PET-OMat-S (machine-learned potential) predicts that As$_2$Ga$_4$NSb (space group Pmm2, No. 25) has a lowest ω$_{opt}$(Γ) (< 0 if imaginary) of 48.08 cm^-1.